DFT results

compound & space group & system & observed & theory & remark & result \\
\hline
AlBaGe & P$\bar{6}$m2, hexagonal & - & - & r²SCAN & - & DOS within ~0.2 eV of E$_{F}$ 0.479 states/eV per atom; ⟨v$_{F}$⟩ 4.857 10⁵ m/s \\
3C-carborundum & F$\bar{4}$3m, cubic & (111) in-plane biaxial strain of -1.5% & unstrained SiC (3C, F-43m): a = 4.36 Å (300 K); unstrained SiC (β, fcc, F-43m): density = 3.17 g/cm³ & GGA-PBE & - & lattice constant a 4.339 Å; crystal density 3.261 g/cc; average nearest-neighbor distance 1.874 Å; shortest center-to-vertex distance in the C coordination polyhedron 1.874 Å; longest C–X distance (X = first-shell neighbor) 1.892 Å; strain along the (111) plane normal 0.307 % \\
YTlTe$_{2}$ & I4/mcm, tetragonal & - & - & GGA-PBEsol & - & heat of formation -0.8 eV per atom \\
TiHf$_{3}$O$_{8}$ & P$\bar{4}$3m, cubic & - & - & r²SCAN & - & static dielectric constant 29 \\
hexagonal gadolinium sesquioxide & - & (0001) in-plane biaxial strain of -0.5% & - & LDA (VWN) & doubtful: it includes the strain energy of another functional's geometry & E$_{strain}$ -1.742 meV/atom \\
SiGeN$_{2}$O & P2$_{1}$, monoclinic & (100) biaxial strain, ε$_{∥}$ = +2%, ε$_{⊥}$ = 0 & - & GGA-PBE & - & theoretical electronic band gap 3.4 eV \\
Ca2TaTiO6 & Fm-3m & - & - & GGA-PBE & - & mean atomic volume 12 Å³ per atom \\
trigonal GST147 & - & (0001) in-plane biaxial strain of +2% & - & HSE06@PBE & doubtful: the step to a band edge, which was taken from another method's bands, may not hold here & theoretical E$_{g}$ (direct) 0.178 eV \\